Computed values

The (111) facet of RuRb2I6 [Fm-3m, No. 225] (6.4 Å slab) was studied in MACE-MPA-0 (machine-learned potential), where its E_surf equals 0.04 J m⁻².
The point defect Ir_Pt in Pt2W [Immm, No. 71] (on 1 of 18 sublattice sites) was studied in PET-MAD-S 1.6 (machine-learned potential), where its energy of substitution equals 0.20 eV.
Within r²SCAN, the (100) facet of InCoTi2 [C2/m, No. 12] (6.2 Å slab) is found to have a mean nearest-neighbor separation of 2.414 Å, a vertical distance between the film's topmost and bottommost nuclei of 5.277 Å and a shortest interatomic contact of 2.189 Å.
A thin film exposing the (100) face of Al2Ni (around 13 Å thick, {111} surface in the parent cubic setting, substitutional Ga on the outermost Al sites) was studied in GGA-PBEsol (remark: doubtful), where its density of states N(E) averaged over approximately E_F ± 0.2 eV equals 0.555 states/eV per atom.
Within r²SCAN, the point defect Fe_In^× in InFeMn2N [P4/mmm, No. 123] (supercell size: 30 atoms) is found to have an average outward displacement of the defect's nearest neighbors of -0.076 Å and a maximum host-atom displacement of 0.119 Å.
The (100) facet of MnMgSi [P4/nmm, No. 129] (9.5 Å slab) was studied in BEEF-vdW (remark: doubtful: it includes the strain energy of another functional's geometry), where its E_surf equals 1.63 J m⁻².
Within HSE06+D3, a 2D sheet of Bi2S2Te [R-3m, No. 166] (number of layers: 1) is found to have a computed minimum direct band gap of 1.907 eV.
Within r²SCAN, N substituting for C in LaCo3CuC [P6/mmm] (1 in 6) is found to have an energy of substitution of -0.17 eV.
Within r2SCAN+SOC, the (0001) facet of InCa3N3 [P63/m, No. 176] (12.5 Å slab) is found to have a computed minimum direct band gap of 1.238 eV.
Within PET-MAD-S 1.6 (machine-learned potential), the (001) surface of Ca2W2N5 [C2/m] (11.4 Å film) is found to have an E_surf of 0.71 J m⁻².
Within r²SCAN, the point defect Sr_La in LaCs3I6 [P42/m, No. 84] (on 1 of 4 sublattice sites) is found to have a lattice parameter a of 10.69 Å, a lattice parameter c of 8.855 Å, a ⟨d⟩ from the doped site to its 6 NNs of 3.255 Å and a ΔV/V (per-atom volumes) of -0.167 %.
Within r²SCAN, a thin film exposing the (010) face of ZrCaO3 (~10 Å thick, indexed on the ordered crystal's axes, outermost Ca replaced by Zn) is found to have an electron affinity of 3.51 eV.
The (010) facet of HgAg2SiS3Se [Cm, No. 8] (3.9 Å slab) was studied in PET-MAD-S 1.6 (machine-learned potential), where its E_surf equals 0.43 J m⁻².
The point defect V_S^× (site 1 of 6) in ZnHgCd4S6 [P3m1, No. 156] (supercell size: 36 atoms) was studied in GGA-PBEsol, where its computed maximum bandgap in the neighbourhood of the Fermi energy equals 0.738 eV and its computed energy separation between the highest filled and lowest empty states equals 0.738 eV.
The point defect Ru_Hf in rock-salt HfC [Fm-3m, No. 225] (on 1 of 16 sublattice sites) was studied in SOGGA, where its energy of substitution equals 4.29 eV.
The point defect V_S^× in Cs3PS3 [R3m, No. 160] (supercell size: 28 atoms) was studied in DD-RSH-CAM, where its computed maximum bandgap in the neighbourhood of the Fermi energy equals 2.773 eV and its computed energy separation between the highest filled and lowest empty states equals 2.773 eV.
In2HgAgPd4Sc8 [P2/m, No. 10] was studied in GGA-PBEsol, where its computed energy gap equals 0.00 eV.
Within DFT-LDA, the point defect Te_Se (next to 1 Hf and 2 Ta) in TaHf2TiSe8 [C2/m, No. 12] (on 1 of 24 sublattice sites) is found to have a density of states N(E) averaged over approximately E_F ± 0.4 eV of 0.388 states/eV per atom.
MnCrV4 [P4/mmm, No. 123] was studied in PBEsol+DMFT, where its computed energy gap equals 0.00 eV.
The (010) facet of Ni5Mn [Cmmm, No. 65] (15.7 Å slab) was studied in HSEsol (remark: doubtful: it includes the strain energy of another functional's geometry), where its E_surf equals 2.32 J m⁻².
Ru5V7 [Cmmm, No. 65] was studied in GGA-PBEsol, where its bulk modulus K equals 268 GPa.
Within r²SCAN, the (001) surface of Lu5Ir2 [C2/c] (3.5 Å film) is found to have a density of states N(E) averaged over approximately E_F ± 0.2 eV of 0.952 states/eV per atom.
The (11-20) facet of ZnLaSi [P-6m2, No. 187] (4.2 Å slab) was studied in HSE, where its density of states N(E) averaged over approximately E_F ± 0.2 eV equals 0.928 states/eV per atom.
Within MACE-MPA-0 (machine-learned potential), the point defect Se_P in PtCs2P2 [C2/c, No. 15] (on 1 of 12 sublattice sites) is found to have an energy of substitution of -0.27 eV.
Within PBEsol+SOC, NiCo2 [I41/amd, No. 141] is found to have a net magnetization of 1.28 μB/atom.
Within PET-OMat-S (machine-learned potential), Ga4Si2SeS [I-4, No. 82] is found to have a bulk modulus K of 57 GPa.
A 2D sheet of CuS2C2O6F6 [P-1, No. 2] (number of layers: 1) was studied in HSE06+D3(BJ), where its reciprocal of the direction-averaged inverse hole effective mass equals 1.969 m₀ and its highest spin moment of any atom equals 0.825 μ_B.
Within N12-SX, Cs2TeCl4Br2 [I4/mmm, No. 139] is found to have a computed minimum direct band gap of 3.400 eV.
Within HSE, Sr2ScBiO6 [R-3] is found to have a cell volume per atom of 13.8 A^3/atom.
Within vdW-DF3-opt1, Ga3Ti7Hf3Sb3 [P-62m, No. 189] is found to have a density of states N(E) averaged over approximately E_F ± 0.4 eV of 0.769 states/eV per atom.
S substituting for C in TiTaAlC [P-6m2] (1 in 8) was studied in r2SCAN+SOC (remark: doubtful: it includes the strain energy of another functional's geometry), where its energy of substitution equals 1.33 eV.
The point defect V_Ca^× (site 1 of 2) in Nb3HfCa4N8 [R-3m, No. 166] (vs. pure elements, 32 atoms/cell) was studied in SevenNet-0 (machine-learned potential), where its defect formation energy equals 2.09 eV.